Task: estimate the GGA-PBEsol result for a platinum dopant on a zinc site in Zn2SiO4 phase II (sublattice concentration 1/8).
Answer: substitution energy 5.47 eV